Computed values

At the r2SCAN+rVV10 with HSE06 band edges level, the InSb(110)/Sb2Se3(100) interface shows a valence offset (film less substrate) of 0.741 eV and a conduction offset (film less substrate) of -0.512 eV.